r²SCAN+rVV10 with HSE06 band edges predicts that P4/nmm BiOBr(001) on Pm-3m SrTiO3(100) has a band offset VBM(BiOBr) − VBM(SrTiO3) of -1.44 eV and a band offset CBM(BiOBr) − CBM(SrTiO3) of -1.98 eV.

r²SCAN gives FeAsTe (space group P21/c) a bulk elastic modulus of 118 GPa.

r²SCAN+rVV10 predicts that Fm-3m Rh2P(110) on Fm-3m Cu(100), fit 4 has a work of interfacial separation of 2.94 J m⁻², a shortest film–substrate distance of 2.43 Å and a work function difference (Rh2P minus Cu) of 0.288 eV.

r²SCAN+rVV10 predicts that a P6_222 NbGe2(10-10)/R-3m B(11-20) junction, lattice match 2 has a shortest film–substrate distance of 2.06 Å and an interface dipole (ID) of -0.201 eV.

r²SCAN predicts that Mg3TeO6 (magnesium orthotellurate) (space group R-3) has a bulk elastic modulus of 137 GPa.

r²SCAN predicts that HfPtZn2 (space group F-43m) has a total magnetic moment per atom of 0.00 Bohr magnetons per atom.

r²SCAN+rVV10 with HSE06 band edges gives Fm-3m Al(110)/Fdd2 Ba3P4(010) (remark: this method failed a lab check: a barrier's change between two metals on one substrate) an n-type barrier height of 0.637 eV and a p-type barrier height of 0.433 eV.

HSE06 with r²SCAN's spin-orbit shift gives monolayer CaI2 stacked on monolayer CdPSe3 a calculated bandgap of CdPSe3 of 2.37 eV and a calculated bandgap of CaI2 of 4.65 eV.

r²SCAN+rVV10 with HSE06 band edges predicts that a R-3c AlF3(0001)/C2/c Ta2O5(100) junction has a band offset VBM(AlF3) − VBM(Ta2O5) of -3.21 eV and a band offset CBM(AlF3) − CBM(Ta2O5) of 2.85 eV.

r²SCAN+rVV10 with HSE06 band edges predicts that a Pn-3m SiC2N4(100)/I4/mmm Ba2ZrO4(001) junction has a band offset VBM(SiC2N4) − VBM(Ba2ZrO4) of -0.384 eV and a band offset CBM(SiC2N4) − CBM(Ba2ZrO4) of 0.569 eV.

r²SCAN+rVV10 gives a R-3c LaAlO3(01-12)/Pnma Sb2S3(100) junction, lattice match 2 a shortest film–substrate distance of 2.05 Å.

r²SCAN+rVV10 gives an Im-3m Nb(111)/P6_3/mmc Sc2O2S(0001) junction (remark: this method failed a lab check: work of separation) a work of interfacial separation of 1.59 J m⁻².

r²SCAN+rVV10 with HSE06 band edges predicts that P6_3/mmc V2AlC(0001)/Pn-3m Cu2O(111) (remark: this method failed a lab check: a barrier's change between two metals on one substrate) has an n-type barrier height of 0.692 eV and a p-type barrier height of 1.26 eV.

r²SCAN+rVV10 predicts that a P-1 HfZrO4(001) [baddeleyite (001)]/C2/c BiVO4(010) junction, lattice match 2 has a work of interfacial separation of 2.30 J m⁻², a shortest film–substrate distance of 2.20 Å and an interface dipole (ID) of -0.116 eV.

r²SCAN+rVV10 with HSE06 band edges predicts that F-43m GaN(110) on P212121 Rb2S5(001) has a band offset VBM(GaN) − VBM(Rb2S5) of 0.186 eV and a band offset CBM(GaN) − CBM(Rb2S5) of 0.433 eV.

r²SCAN+rVV10 with HSE06 band edges gives Pnma Co2Si(001) on I4/mmm Ba2PbO4(112) (remark: this method failed a lab check: a barrier's change between two metals on one substrate) an n-type barrier height of -0.157 eV and a p-type barrier height of 2.57 eV.